Simulation summary

| Crystal | Symmetry | Method | Surface energy [J/m²] |
|---|---|---|---|
| RhOsSc2(311) | Fm-3m | r2SCAN+rVV10 | 2.60 |